Calculated properties

Within r2SCAN+rVV10, Re_5 cluster on the clean distorted cubic TaN(100) surface (before reaction with the surface) (remark: this method missed its lab check; rests on an intact structure that is metastable against reacting with the surface; the program warned about an electronic state; the slab's magnetism may be an artefact; a soft, vacancy-free slab, unlike the real crystal; the flat form isn't level) is found to have an energy of the heaped or upright form less the flat-lying form of -0.88 eV.
Within r2SCAN+rVV10, a 3-atom Ni cluster on β-Si3N4(10-10) with 4.5 NH2 and 4.5 NH per nm² (unreacted with the surface) (remark: this method missed its lab check; may include a change of the surface itself; an atom lies within the surface; the flat form isn't level) is found to have an energy of the heaped or upright form less the flat-lying form of 0.16 eV.
Zn_4 on hydroxylated monoclinic HfO₂(1̄11) (2.3 terminal, 2.3 bridging OH per nm²) (before reaction with the surface) was studied in r2SCAN+rVV10 (remark: this method missed its lab check), where its energy of the heaped or upright form less the flat-lying form equals -0.14 eV.
Within r2SCAN+rVV10, SiO₂(101)-supported Mn_2 (α-cristobalite phase, 2.4 –OSiMe3 and 2.4 –OH per nm² of surface) (before reaction with the surface) (remark: this method missed its lab check; may include a change of the surface itself; an atom lies within the surface; rests on an intact structure that is metastable against reacting with the surface) is found to have an energy of the heaped or upright form less the flat-lying form of -0.12 eV.